Mo3ReS8 (Pmm2) (-0.5% uniaxial strain along [100]) was studied in PBE+D3(BJ), where its longest Mo bond length in the first coordination shell equals 2.441 Å and its avg. transverse strain ε_T equals 0.109 %.
Within rev-vdW-DF2, ordered W0.25Mo0.75Te2 (Imm2) ((010) in-plane biaxial strain of +3%) is found to have a longest Mo bond length in the first coordination shell of 2.756 Å and an ε_zz (z normal to the (010) plane) of -1.519 %.
MoNb3Se8 (Pmm2) ((010) in-plane biaxial strain of -3%) was studied in rev-vdW-DF2, where its longest Mo bond length in the first coordination shell equals 2.548 Å and its ε_zz (z normal to the (010) plane) equals 1.889 %.
MoS4Sn (Cm) (uniaxially strained by +1.6% along [010]) was studied in PBE+D3(BJ), where its longest Mo bond length in the first coordination shell equals 2.460 Å and its avg. transverse strain ε_T equals -0.340 %.